DFT results

Q: What does r²SCAN with HSE06 band edges give for crystalline Nb₃MoC₄/amorphous HfO₂ (remark: a learned potential made the glass; doubtful)?
A: The p-type barrier height is 3.675 eV.

Q: What does r²SCAN+rVV10 give for Pnma TiB(001) on P3121 Te(10-10)?
A: The shortest interfacial contact distance is 2.35 Å and the interface dipole barrier is -0.93 eV.

Q: What does r²SCAN+rVV10 with HSE06 band edges give for the Te(101̄0)/InGaZnO₄(112̄0) interface?
A: The valence-band edge of Te above that of InGaZnO₄ is 2.15 eV and the conduction-band edge of Te above that of InGaZnO₄ is -0.42 eV.

Q: What does r2SCAN give for Ru₃W/amorphous ZrO₂ (remark: a learned potential made the glass)?
A: The Φ_m of the separated electrode is 4.424 eV and the work of separation W_sep without relaxation is 2.267 J/m2.

Q: What does r2SCAN give for Si(110) contacted by CoSi, with interfacial In?
A: The specific interfacial energy is 1.63 J/m2.

Q: What does r²SCAN+rVV10 give for NbPd₃(001) deposited on Hg₂GeSe₄(001)?
A: The shortest interfacial contact distance is 2.47 Å and the interface dipole barrier is -0.27 eV.

Q: What does r²SCAN+rVV10 with HSE06 band edges give for Fm-3m TaN(100) on P-4m2 HgCdTe2(001) [zincblende (100)] (remark: this method failed a lab check: a barrier's change between two metals on one substrate)?
A: The n-type barrier height is -0.45 eV and the p-type barrier height is 0.88 eV.

Task: estimate the r²SCAN+rVV10 with HSE06 band edges result for Pm-3m TmMg(110) on P42/mnm FeGa3(101) (remark: this method failed a lab check: a barrier's change between two metals on one substrate; 4f levels left out).
Answer: n-type barrier height 0.38 eV and p-type barrier height 0.54 eV

Q: What does a dielectric-dependent hybrid + spin-orbit coupling give for the Y₀.₅Bi₀.₅Al₀.₂₅Sc₀.₇₅O₃/BiGaO₃ heterojunction, pseudomorphic on Sr₀.₅Pb₀.₅GeO₃(001) (remark: this method failed a lab check: barrier for electrons)?
A: The conduction-band edge of BiGaO₃ above that of Y₀.₅Bi₀.₅Al₀.₂₅Sc₀.₇₅O₃ is -0.724 eV.

Task: estimate the r²SCAN+rVV10 result for R-3m Sb(0001) on I4/mcm CuAl2(110).
Answer: work per unit area to separate the interface into two free surfaces 0.77 J/m2, shortest interfacial contact distance 2.67 Å and work function difference (Sb minus CuAl₂) -0.30 eV

Q: What does r²SCAN with HSE06 band edges give for Lu3Si5 on GaAs(110) (remark: this method failed a lab check: a barrier's change between two contacts on one III–V crystal; this method failed a lab check: a barrier's change between two nitrides or other such compounds on Si or Ge)?
A: The n-type barrier height is 0.54 eV and the p-type barrier height is 0.68 eV.

Q: What does r²SCAN+rVV10 give for the interface between Ru(0001) and C49-type TiSi₂(111) (remark: this method failed its lab check)?
A: The reversible work per unit area to separate the interface into two free surfaces is 4.51 J/m2, the effective work of adhesion min(W_sep, 2γ_metal) is 4.51 J/m2 and the wetting angle is 67 degrees.